Simulation summary

Formula  Symmetry  System  Method  Computed band gap [eV]  expt.
ZrTeO4  P2/c  -  HSE06  3.70  -
Sr2OTe  P4/nmm  -  HSE06  2.84  -
laurionite-type Pb(OH)Br  -  -  r2SCAN+rVV10  3.55  -
Ag1 F6 In1 K2  R-3  -  HSE06  3.97  -
NaClO4·H2O  C2/c  -  HSE06  7.67  -
SrAuTeF  Cmme  -  DD-r2SCANH with spin-orbit coupling  1.85  -
Lu4 N2 S3  Pnnm  -  HSE06  2.12  -
F6 Lu1 Sc1  Fm-3m  -  r2SCAN0  10.77  -
Au6 Be1 Si1  R-3  spin-unpolarized  r2SCAN  0.00  -
Ga1 Re1 Si1  P4/nmm  -  r2SCAN  0.33  -
I2 Se1 Sr2  P-3m1  -  HSE06  3.70  -
Cu3 K3 Sb2  R-3m  -  r2SCAN  1.43  -
TlCdZrF7  Cmcm  -  r2SCAN0  7.43  -
GaNbO4  Pnc2  -  DD-r2SCANH with spin-orbit coupling  5.27  -
CsCl-type PbS  -  -  HSE06  0.00  PbS (NaCl type, Fm-3m): band gap = 0.42 eV
Cl1 F3 Th1  P-6m2  -  HSE06  5.95  -